Calculated properties

At the optB88-vdW//rev-vdW-DF2 level, the conversion of adsorbed N2H4 and adsorbed bromine into adsorbed NH2NH and adsorbed HBr on Mo(111) (remark: the same calculation in rev-vdW-DF2 missed its lab check) shows an Ea relative to separately adsorbed reactants of 1.55 eV. According to optB88-vdW//rev-vdW-DF2, the reaction Ru(PhEt)* + O* → Ru* + cyclo[C(CH2CH3)(O)CHCHCHCHCH]* on Ru(0001) (PhEt: ethylbenzene) (remark: the same calculation in rev-vdW-DF2 missed its lab check; only an estimate, as no saddle converged) has an Ea relative to separately adsorbed reactants of 2.17 eV.